Computed values

bare Rh(111), ordered monolayer of the phosphonic acid C4H11O3P (R-PO(OH)2 → RPO3H* + ½ H2, R = butyl), 3.22 molecules per nm², 1 per cell by optB88-vdW on rev-vdW-DF2 geometries (remark: this kind of calculation missed its lab check; such changes were mostly too negative; noisy by about 0.05 eV) => change in work function on coating -1.31 eV
clean Al(111), ordered monolayer of the phosphonic acid C4H11O3P (R-PO(OH)2 → RPO3H* + ½ H2, R = butyl), grafting density 4.84 molecules/nm², 1 per simulation cell by BEEF-vdW on rev-vdW-DF2 geometries (remark: this kind of calculation missed its lab check; such changes were mostly too negative; a thicker slab binds a little more weakly) => change in work function on coating -2.07 eV
uncovered (110) surface of SnO₂ with the rutile structure, ordered monolayer of the phosphonic acid C4H11O3P (R-PO(OH)2 → RPO3H* + H*, R = butyl, H* on a surface anion), grafting density 3.11 molecules/nm², 2 per simulation cell by r²SCAN+rVV10 on rev-vdW-DF2 geometries (remark: this kind of calculation missed its lab check; sensitive to the slab's thickness; such changes were mostly too negative; a proton has passed between the heads, so the equation gives their average form) => change in work function on coating (the step in the vacuum level, with no band bending) -1.63 eV
unfunctionalized MgO(100), ordered monolayer of the carboxylic acid C11H5F17O2 (R-COOH → RCOO* + H*, R = 1H,1H,2H,2H-perfluorodecyl, H* on a surface anion), grafting density 3.79 molecules/nm², 2 per simulation cell by BEEF-vdW on rev-vdW-DF2 geometries (remark: this kind of calculation missed its lab check; such changes were mostly too negative) => change in work function on coating (the step in the vacuum level, with no band bending) 2.97 eV
unfunctionalized RuAl(110), ordered monolayer of the carboxylic acid C12H25NO2 (R-COOH → RCOO* + ½ H2, R = 11-aminoundecyl), grafting density 3.99 molecules/nm², 1 per simulation cell by rev-vdW-DF2 (remark: this kind of calculation missed its lab check; r2SCAN+rVV10's magnetism here may be an artefact; such changes were mostly too negative) => change in work function on coating -2.25 eV
clean Ti(0001), ordered monolayer of the carboxylic acid C13H26O2 (R-COOH → RCOO* + ½ H2, R = dodecyl), grafting density 3.85 molecules/nm², 2 per simulation cell by rev-vdW-DF2 (remark: this kind of calculation missed its lab check; r2SCAN+rVV10's magnetism here may be an artefact; such changes were mostly too negative; a carboxylate has bent over, and binds through its carbon too; without spin, though the layer may be magnetic) => change in work function on coating -1.44 eV
unfunctionalized AlN(101̄0), ordered monolayer of the amine C8H19N (R-NH2 → RNH2*, R = octyl), grafting density 3.24 molecules/nm², 1 per simulation cell by BEEF-vdW on rev-vdW-DF2 geometries (remark: this kind of calculation missed its lab check; such changes were mostly too negative; protons moved, so the layer isn't quite the equation's product) => change in work function on coating (the step in the vacuum level, with no band bending) -0.23 eV
clean (001) surface of monoclinic ZrO₂, ordered monolayer of the thiol C10H5F17S (R-SH → RS* + H*, R = 1H,1H,2H,2H-perfluorodecyl, H* on a surface anion), grafting density 2.48 molecules/nm², 2 per simulation cell by r²SCAN+rVV10 on rev-vdW-DF2 geometries (remark: this kind of calculation missed its lab check; such changes were mostly too negative; the surface may rebuild to a lower form; includes a rearrangement of the surface) => change in work function on coating (the step in the vacuum level, with no band bending) 0.41 eV
bare NiAl(110), ordered monolayer of the carboxylic acid C12H24O2 (R-COOH → RCOO* + ½ H2, R = undecyl), 3.46 molecules per nm², 2 per cell by optB88-vdW on rev-vdW-DF2 geometries (remark: this kind of calculation missed its lab check; such changes were mostly too negative; noisy by about 0.05 eV) => change in work function on coating -1.57 eV
bare tetragonal SrTiO3(001), TiO2-ended, ordered monolayer of the carboxylic acid C11H5F17O2 (R-COOH → RCOO* + H*, R = 1H,1H,2H,2H-perfluorodecyl, H* on a surface anion), 1.65 molecules per nm², 1 per cell by BEEF-vdW on rev-vdW-DF2 geometries (remark: this kind of calculation missed its lab check; such changes were mostly too negative) => change in work function on coating (the step in the vacuum level, with no band bending) -0.64 eV
bare TiN(100), ordered monolayer of the phosphonic acid C6H2F5O3P (R-PO(OH)2 → RPO3H* + ½ H2, R = pentafluorophenyl), 3.74 molecules per nm², 2 per cell by BEEF-vdW on rev-vdW-DF2 geometries (remark: this kind of calculation missed its lab check; such changes were mostly too negative) => change in work function on coating 1.88 eV
clean Nb(110), ordered monolayer of the thiol C18H38S (R-SH → RS* + ½ H2, R = octadecyl), grafting density 5.21 molecules/nm², 2 per simulation cell by rev-vdW-DF2 (remark: this kind of calculation missed its lab check; such changes were mostly too negative) => change in work function on coating -2.26 eV
bare wurtzite ZnO(10-10), ordered monolayer of the thiol C6HF5S (R-SH → RS* + H*, R = pentafluorophenyl, H* on a surface anion), 3.98 molecules per nm², 2 per cell by optB88-vdW on rev-vdW-DF2 geometries (remark: this kind of calculation missed its lab check; such changes were mostly too negative) => change in work function on coating (the step in the vacuum level, with no band bending) 0.89 eV
clean (001) surface of monoclinic HfO₂, ordered monolayer of the phosphonic acid C6H2F5O3P (R-PO(OH)2 → RPO3H* + H*, R = pentafluorophenyl, H* on a surface anion), grafting density 3.79 molecules/nm², 2 per simulation cell by rev-vdW-DF2 (remark: this kind of calculation missed its lab check; such changes were mostly too negative; the surface may rebuild to a lower form; protons moved, so the layer isn't quite the equation's product; includes a rearrangement of the surface) => change in work function on coating (the step in the vacuum level, with no band bending) -0.54 eV
clean Pd(111), ordered monolayer of the thiol C10H5F17S (R-SH → RS* + ½ H2, R = 1H,1H,2H,2H-perfluorodecyl), grafting density 3.81 molecules/nm², 1 per simulation cell by BEEF-vdW on rev-vdW-DF2 geometries (remark: this kind of calculation missed its lab check; r2SCAN+rVV10's magnetism here may be an artefact; such changes were mostly too negative) => change in work function on coating 0.33 eV
clean Re(0001), ordered monolayer of the amine C12H27N (R-NH2 → RNH2*, R = dodecyl), grafting density 4.36 molecules/nm², 2 per simulation cell by r²SCAN+rVV10 on rev-vdW-DF2 geometries (remark: this kind of calculation missed its lab check; such changes were mostly too negative) => change in work function on coating -2.97 eV
clean W(110), ordered monolayer of the carboxylic acid C8H8O2 (R-COOH → RCOO* + ½ H2, R = benzyl), grafting density 4.04 molecules/nm², 2 per simulation cell by rev-vdW-DF2 (remark: this kind of calculation missed its lab check; such changes were mostly too negative) => change in work function on coating -1.83 eV
clean Cu(110), ordered monolayer of the phosphonic acid C6H7O3P (R-PO(OH)2 → RPO3H* + ½ H2, R = phenyl), grafting density 4.46 molecules/nm², 2 per simulation cell by optB88-vdW on rev-vdW-DF2 geometries (remark: this kind of calculation missed its lab check; such changes were mostly too negative; noisy by about 0.05 eV; a thicker slab binds a little more weakly; a proton has passed between the heads, so the equation gives their average form) => change in work function on coating -1.27 eV
clean Ag(111), ordered monolayer of the phosphonic acid C12H24F3O3P (R-PO(OH)2 → RPO3H* + ½ H2, R = 12,12,12-trifluorododecyl), grafting density 4.63 molecules/nm², 1 per simulation cell by BEEF-vdW on rev-vdW-DF2 geometries (remark: this kind of calculation missed its lab check; such changes were mostly too negative) => change in work function on coating 1.00 eV
uncovered (110) surface of TiO₂ with the rutile structure, ordered monolayer of the thiol C6H5F9S (R-SH → RS* + H*, R = 1H,1H,2H,2H-perfluorohexyl, H* on a surface anion), grafting density 2.61 molecules/nm², 1 per simulation cell by optB88-vdW on rev-vdW-DF2 geometries (remark: this kind of calculation missed its lab check; sensitive to the slab's thickness; such changes were mostly too negative) => change in work function on coating (the step in the vacuum level, with no band bending) 0.16 eV
clean Pt(111), ordered monolayer of the phosphonic acid C11H25O3P (R-PO(OH)2 → RPO3H* + ½ H2, R = undecyl), grafting density 4.28 molecules/nm², 2 per simulation cell by r²SCAN+rVV10 on rev-vdW-DF2 geometries (remark: this kind of calculation missed its lab check; such changes were mostly too negative) => change in work function on coating -1.84 eV
bare GaN(10-10), ordered monolayer of the amine C18H39N (R-NH2 → RNH2*, R = octadecyl), 3.04 molecules per nm², 1 per cell by rev-vdW-DF2 (remark: this kind of calculation missed its lab check; such changes were mostly too negative; protons moved, so the layer isn't quite the equation's product) => change in work function on coating (the step in the vacuum level, with no band bending) -0.79 eV
hexagonal La₂O₃, clean (0001) surface, ordered monolayer of the thiol C12H26S (R-SH → RS* + H*, R = dodecyl, H* on a surface anion), grafting density 3.74 molecules/nm², 2 per simulation cell by r²SCAN+rVV10 on rev-vdW-DF2 geometries (remark: this kind of calculation missed its lab check; such changes were mostly too negative; includes a rearrangement of the surface) => change in work function on coating (the step in the vacuum level, with no band bending) -0.41 eV
Si(111), with one H on each top Si atom, ordered monolayer of the alkene C8H7F9 (Si-H* + R-CH=CH2 → Si-CH2CH2R*, R = 1H,1H,2H,2H-perfluorohexyl), 2.61 molecules per nm², 1 per cell by optB88-vdW on rev-vdW-DF2 geometries (remark: this kind of calculation missed its lab check; such changes were mostly too negative) => change in work function on coating (the step in the vacuum level, with no band bending) 0.00 eV